According to HSE06, Tc_{Si} in 4H-SiC (space group P63mc, No. 186) (4H polytype, charge 0, spin 1/2, on the quasi-cubic site of Si, about C1 symmetry, nucleus: Si with 4 C at 1.87 to 1.89 Å, 3.12 Å from the atom with the most spin) (remark: the isotropic part lacks core polarization) has a principal ²⁹Si hyperfine value (smallest in size) of -33.0 MHz, a principal ²⁹Si hyperfine value (middle in size) of -33.2 MHz and a principal ²⁹Si hyperfine value (largest in size) of -42.3 MHz.